Computed values

LaMgZn2Al (I-4m2) | r²SCAN | CIELAB lightness L* 81 | CIE 1976 a* coordinate -1 | b* 0.00 | C* 1
Zr4C2BiAs (P-6m2) | r²SCAN | CIELAB lightness L* 78 | CIE 1976 a* coordinate -1 | b* 15 | C* 15
CsUSeS (R3m) | r²SCAN+rVV10 | CIELAB lightness L* 42 | CIE 1976 a* coordinate 1 | b* -9 | C* 9
Sc5GeTe4 (I4/m) | r²SCAN | CIELAB lightness L* 65 | CIE 1976 a* coordinate -2 | b* 1 | C* 2